First-principles data

Task: estimate the r2SCAN result for B trapped at a vacancy of O in IrO2 (P42/mnm) (B next to 3 O, host Ir displaced off the lattice sites) (remark: not checked against measurements).
Answer: interstitial B–vacancy binding energy without zero-point correction (positive = attractive) 0.59 eV and ZPE-corrected binding energy of interstitial boron to the vacancy (positive for attraction) 0.61 eV

Task: estimate the r2SCAN result for B bound to the Si vacancy in titanium silicide (Ti<sub>5</sub>Si<sub>3</sub>) (#193) (B coordinated by 9 Ti) (remark: not checked against measurements).
Answer: interstitial B–vacancy binding energy without zero-point correction (positive = attractive) 1.78 eV and ZPE-corrected binding energy of interstitial boron to the vacancy (positive for attraction) 1.81 eV

Q: What does r2SCAN+rVV10 on rescaled r2SCAN geometries give for B bound to the Pt vacancy in intermetallic PtAl<sub>2</sub> (#225) (B coordinated by 8 Al) (remark: not checked against measurements; the lowest interstitial has a host atom off its site, which may take a high barrier to reach; in the undisturbed crystal it would dissolve less, bind to vacancies much more strongly and perhaps move faster)?
A: The interstitial B–vacancy binding energy without zero-point correction (positive = attractive) is 2.57 eV and the B–vacancy binding energy (relative to interstitial B, positive for attraction, with r2SCAN ZPE correction) is 2.57 eV.

Task: estimate the r2SCAN+rVV10 on rescaled r2SCAN geometries result for B trapped at a vacancy of Mo in MoN (Pnma) (B next to 3 N) (remark: not checked against measurements).
Answer: interstitial B–vacancy binding energy without zero-point correction (positive = attractive) 2.80 eV and B–vacancy binding energy (relative to interstitial B, positive for attraction, with r2SCAN ZPE correction) 2.79 eV

Task: estimate the PBEsol on rescaled r2SCAN geometries result for B bound to the N vacancy in titanium nitride (Ti<sub>2</sub>N) (#136) (B coordinated by 6 Ti) (remark: not checked against measurements).
Answer: interstitial B–vacancy binding energy without zero-point correction (positive = attractive) 1.85 eV and B–vacancy binding energy (relative to interstitial B, positive for attraction, with r2SCAN ZPE correction) 1.85 eV